DFT results

[DFT (PBEsol)] PbZn7O8 in P3m1, +3% biaxial strain in the (0001) plane: mh* (harmonic average over directions) = 1.691 mₑ, strain energy Es = 12.27 meV atom⁻¹, average of the two in-plane principal stresses (tension taken as positive) = 5.227 GPa
[TM] monoclinic ordered Ta₁.₅Nb₀.₅O₅ in Cm, under 4 GPa pressure (remark: doubtful): mh* (harmonic average over directions) = 2.009 mₑ
[hybrid DFT (HSE06)] tetragonal CrAgKO₄ in I-4 (remark: doubtful): mh* (harmonic average over directions) = 5.395 mₑ
[DFT (r2SCAN)] In2Ga3As2P3 in Imm2: mh* (harmonic average over directions) = 0.162 mₑ
[DFT (r2SCAN)] monoclinic ZnHgMg₂Se₃S in Cm: mh* (harmonic average over directions) = 0.386 mₑ
[r²SCAN+rVV10] monoclinic Ge₂ZnO₂Cl₂ in C2/m: mh* (harmonic average over directions) = 1.734 mₑ
[optPBE-vdW] triclinic C₁₄H₄I₆N₄ in P-1 (remark: doubtful): mh* (harmonic average over directions) = 2.901 mₑ
[mBJ] wolframite-type InVO4 in P2/c, -1% biaxial strain in the (100) plane: mh* (harmonic average over directions) = 1.617 mₑ
[DFT (r2SCAN)] monoclinic ordered GeSe₀.₂₅Te₀.₇₅ in Pm (remark: doubtful): mh* (harmonic average over directions) = 0.213 mₑ
[WC] Ba2CrNbO6 in Fm-3m (remark: not the ground state; doubtful): mh* (harmonic average over directions) = 2.762 mₑ
[DFT (r2SCAN)] rhombohedral C₄Si in R3m: mh* (harmonic average over directions) = 0.516 mₑ
[DFT (PBEsol)] RaSrSTe in R3m, on the lattice of BaSrSTe: mh* (harmonic average over directions) = 0.434 mₑ, G_VRH = 23.66 GPa, Hill Young's modulus EH = 60.77 GPa, elastic constant C11 = 74.45 GPa, elastic constant C12 = 27.17 GPa
[DFT (PBEsol)] monoclinic FeCaSrN₂ in C2/m, -0.75% strain applied along the [100] axis: mh* (harmonic average over directions) = 0.909 mₑ, max. atomic spin moment ms = 2.076 Bohr magnetons, strain energy Es = 0.160 meV atom⁻¹, uniaxial stress σ (positive in tension) = -0.291 GPa
[r²SCAN+D3(BJ)] monoclinic CdLiCl₃ in C2/m (remark: doubtful): mh* (harmonic average over directions) = 1.613 mₑ
[mBJ] monoclinic ordered CdSe₀.₇₅Te₀.₂₅ in Cm, +2.4% (100) biaxial strain: mh* (harmonic average over directions) = 0.428 mₑ
[EV93] triclinic C₆H₅IN₂ in P-1, under 4 GPa pressure (remark: doubtful): mh* (harmonic average over directions) = 2.786 mₑ
[r²SCAN+rVV10] trigonal PtSn₂ZrS₈ in P3m1, +2% strain applied along the [1-100] axis: mh* (harmonic average over directions) = 2.247 mₑ, strain energy Es = 3.650 meV atom⁻¹, uniaxial stress σ (positive in tension) = 2.721 GPa
[DFT (PBEsol)] CsRbMgFeH6 in P3m1 (remark: doubtful): mh* (harmonic average over directions) = 8.406 mₑ
[DFT (PBEsol)] monoclinic ZnCu₂SiTe₃S in Pc: mh* (harmonic average over directions) = 0.251 mₑ
[DFT (LDA)] monoclinic In₂TlKICl₃ in Pm (remark: doubtful): mh* (harmonic average over directions) = 0.844 mₑ
[SCC-DFTB+LJ (tight binding)] triclinic C₁₈H₁₂N₄ in P-1, under 2 GPa pressure (remark: doubtful): mh* (harmonic average over directions) = 1.658 mₑ
[r²SCAN+rVV10] rhombohedral PbBr₂ in R-3m (remark: doubtful): mh* (harmonic average over directions) = 1.170 mₑ
[mBJ] orthorhombic ZnCd₂SSe₂ in Cmc2₁, -2.4% strain applied along the [100] axis: mh* (harmonic average over directions) = 0.512 mₑ
[r²SCAN+D3(BJ)] monoclinic Mo₂ZrO₈ in C2/m, -1.6% strain applied along the [001] axis: mh* (harmonic average over directions) = 2.226 mₑ, strain energy Es = 0.446 meV atom⁻¹, uniaxial stress σ (positive in tension) = -0.297 GPa